According to LDA, Mn replacing Pt (MnPt) in NaPt3O4 (Pm-3n) (1 in 12) (remark: doubtful: it includes the strain energy of another functional's geometry) has a substitution energy E_sub of -1.89 eV.

According to PBEsol, Co replacing Ni (CoNi) (next to 12 Ni) in Fe3Ni13 (P-6m2) (1 in 39) has a substitution energy E_sub of -0.02 eV.

At the r2SCAN level, F replacing O (FO) (3-fold site) in M-EuTaO4 (1 in 16) shows a substitution energy E_sub of -2.00 eV.

At the SCAN+rVV10 level, Br replacing S (BrS) (site 2 of 2) in TaS2 (R-3m) (1 in 16) (remark: doubtful: it includes the strain energy of another functional's geometry) shows a substitution energy E_sub of 0.13 eV.